When Sn₂CGe (space group #160) is calculated with mBEEF, the calculated energy gap is 0.00 eV.
As measured, PbF2 (cubic, Fm-3m) has a band gap of 5.0 eV. We ran HSE06 on plumbous fluoride (space group #136) and found that its calculated energy gap is 4.86 eV.